First-principles data

[DFT (r2SCAN)] CsMg6Al5Te14 (P1): average volume per atom = 34.4 Å^3/atom
[r2SCAN+U] Zn2W3O8 (P63mc), temperature: 300, grain: 50: phonon thermal conductivity in the c direction at 300 K from the BTE with r2SCAN+U force constants = 6.86 W/(m·K), κL/κL,bulk for 50 nm grains at 300 K (r2SCAN+U) = 39 %
[DFT (r2SCAN)] Be3SiAs2Se2 (#26): lattice contribution to the thermal conductivity along a at 300 K (Boltzmann transport, r2SCAN functional) = 78.16 W/(m·K), b-axis lattice thermal conductivity at 300 K from the Boltzmann transport equation with r2SCAN = 39.64 W/(m·K), κL along c at 300 K (r2SCAN-BTE) = 66.64 W/(m·K), phonon mean free path at which the normalized cumulative κL reaches 0.5 (BTE with r2SCAN, T = 300 K) = 148.4 nm, isotropic average of the lattice thermal conductivity tensor at 300 K without isotopic disorder (phonon Boltzmann equation, r2SCAN meta-GGA) = 87.67 W/(m·K), four-phonon scattering rate of heat-carrying phonons normalized to their total rate at 300 K (Boltzmann equation, r2SCAN functional) = 8.4 %
[DFT (r2SCAN)] Pd4Ir2Ge (#123) (remark: the magnetic order is undecided): magnetic moment per atom = 0.00 μB per atom
[DFT (r2SCAN)] GaSbHBr (#156): theoretical Kane parameter Ep for the transition across the lowest direct bandgap = 10.79 eV
[DFT (r2SCAN)] alpha-Be17Ti2, (11-20) facet: surface energy = 2.65 J/m^2
[r2SCAN+U] InFeO3 (#62): density ρ = 6.69 g/cm³, E_hull (compound itself excluded from the hull) = 59 meV per atom
[DFT (r2SCAN)] Y3GdO6 (#206): theoretical energy gap = 4.35 eV